First-principles data

Crystal; Space group; Theory; Result
YbRu2P2; I4/mmm, No. 139; r2SCAN; product of resistivity and electron mean free path along the least favourable axis 18.6 ×10⁻¹⁶ Ω m²
hcp Au; -; r2SCAN; product of resistivity and electron mean free path along the least favourable axis 8.81 ×10⁻¹⁶ Ω m²
Cu2Ag2Au7; Imm2, No. 44; r2SCAN; product of resistivity and electron mean free path along the least favourable axis 12.6 ×10⁻¹⁶ Ω m²
Pd5Cd; Cmmm, No. 65; r2SCAN; product of resistivity and electron mean free path along the least favourable axis 13.4 ×10⁻¹⁶ Ω m²
La2Pt6AlB; I4mm; r2SCAN; product of resistivity and electron mean free path along the least favourable axis 32.0 ×10⁻¹⁶ Ω m²
La3IrPd2Sn3; P-62m; r2SCAN; product of resistivity and electron mean free path along the least favourable axis 41.2 ×10⁻¹⁶ Ω m²
Y2TiPt3Ge4; P-4m2, No. 115; r2SCAN; product of resistivity and electron mean free path along the least favourable axis 113 ×10⁻¹⁶ Ω m²
Zr5ZnSi3; P63/mcm, No. 193; r2SCAN; product of resistivity and electron mean free path along the least favourable axis 31.7 ×10⁻¹⁶ Ω m²
LaSc4Al5; P4/mmm; r2SCAN; product of resistivity and electron mean free path along the least favourable axis 59.0 ×10⁻¹⁶ Ω m²
Y2CuAu; Amm2; r2SCAN; product of resistivity and electron mean free path along the least favourable axis 20.5 ×10⁻¹⁶ Ω m²
Co5Ga6; Immm; r2SCAN; product of resistivity and electron mean free path along the least favourable axis 21.6 ×10⁻¹⁶ Ω m²
InGa6Al; P4/mmm, No. 123; r2SCAN; product of resistivity and electron mean free path along the least favourable axis 7.48 ×10⁻¹⁶ Ω m²
Mg2Zr4Ti; Cmmm; r2SCAN; product of resistivity and electron mean free path along the least favourable axis 37.7 ×10⁻¹⁶ Ω m²
Pt2AuZn; P4/mmm, No. 123; r2SCAN; product of resistivity and electron mean free path along the least favourable axis 10.5 ×10⁻¹⁶ Ω m²
LaCoRhAs2; P4/nmm; r2SCAN; product of resistivity and electron mean free path along the least favourable axis 37.6 ×10⁻¹⁶ Ω m²
HfGa2Al8; Immm, No. 71; r2SCAN; product of resistivity and electron mean free path along the least favourable axis 13.0 ×10⁻¹⁶ Ω m²
Y3Mg3CuAuGa; P-6, No. 174; r2SCAN; product of resistivity and electron mean free path along the least favourable axis 62.8 ×10⁻¹⁶ Ω m²
La4Co3Ga16; P4/mmm, No. 123; r2SCAN; product of resistivity and electron mean free path along the least favourable axis 103 ×10⁻¹⁶ Ω m²
Sc3Ni8Cu; R3m, No. 160; r2SCAN; product of resistivity and electron mean free path along the least favourable axis 13.1 ×10⁻¹⁶ Ω m²
Y5Ir4Pd; P4/mmm; r2SCAN; "product of resistivity and electron mean free path along the least favourable axis 24.0 ×10⁻¹⁶ Ω m²; current spin polarization 3 %"
ScTiRh; P4/nmm, No. 129; r2SCAN; "product of resistivity and electron mean free path along the least favourable axis 32.4 ×10⁻¹⁶ Ω m²; current spin polarization 23 %"
Pd9In2Sb; P4/mmm, No. 123; r2SCAN; product of resistivity and electron mean free path along the least favourable axis 18.2 ×10⁻¹⁶ Ω m²
Ca5Al2; R-3m, No. 166; r2SCAN; product of resistivity and electron mean free path along the least favourable axis 127 ×10⁻¹⁶ Ω m²
Ba2Pt4In3; Cmce, No. 64; r2SCAN; product of resistivity and electron mean free path along the least favourable axis 27.6 ×10⁻¹⁶ Ω m²
Pd4Ga3Al; R3; r2SCAN; product of resistivity and electron mean free path along the least favourable axis 18.1 ×10⁻¹⁶ Ω m²
Sr2Zn4GaSn3; P-4m2; r2SCAN; product of resistivity and electron mean free path along the least favourable axis 93.0 ×10⁻¹⁶ Ω m²
HfNbC2; R-3m; r2SCAN; product of resistivity and electron mean free path along the least favourable axis 11.0 ×10⁻¹⁶ Ω m²
ErCu2Ge2; I4/mmm; r2SCAN; product of resistivity and electron mean free path along the least favourable axis 19.9 ×10⁻¹⁶ Ω m²
LaRh2SbP; P4/nmm, No. 129; r2SCAN; product of resistivity and electron mean free path along the least favourable axis 46.6 ×10⁻¹⁶ Ω m²
TiVZn6; P-6m2; r2SCAN; product of resistivity and electron mean free path along the least favourable axis 31.7 ×10⁻¹⁶ Ω m²
Pt4CuZnAl2; R-3m, No. 166; r2SCAN; product of resistivity and electron mean free path along the least favourable axis 8.78 ×10⁻¹⁶ Ω m²
Au2InGa2; P21/m; r2SCAN; product of resistivity and electron mean free path along the least favourable axis 20.5 ×10⁻¹⁶ Ω m²